DFT results

* CaAgGa3 in I-4m2: DFT-HSE06 formation energy -0.37 eV per atom
* ordered W$_{0.5}$Mo$_{0.5}$S$_{0.5}$SeTe$_{0.5}$ in P3m1: r²SCAN+D3(BJ) computed band gap E$_{g}$ 0.00 eV
* Sc3InO in Pm-3m: DFT-r2SCAN formation energy -1.64 eV per atom
* Ca$_{2}$CoZnO$_{2}$S$_{2}$ in P3m1: CHGNet 0.3.0 (machine-learned potential) (remark: without LO-TO splitting) ω$_{max}$(Γ) 483 cm⁻¹
* Fe$_{3}$CoPt$_{2}$ in P2/m: DFT-r2SCAN electronic density of states near the Fermi level (within about 0.2 eV) 0.435 states/eV per atom, degree of spin polarisation around E$_{F}$ -43.66 %, maximum local spin moment 3.111 Bohr magnetons
* Ga5N2PAs2 in R3m: PET-OMat-S (machine-learned potential) atomic volume 18.1 A^3/atom
* SrNiCuSi in R3m: r²SCAN-L electronic density of states near the Fermi level (within about 0.2 eV) 0.456 states/eV per atom, mean Fermi velocity ⟨v$_{F}$⟩ 5.525 10⁵ m/s
* Ca$_{2}$Ag$_{3}$Ga in R$\bar{3}$m: SevenNet-l3i5 (machine-learned potential) (remark: without LO-TO splitting) ω$_{max}$(Γ) 183 cm⁻¹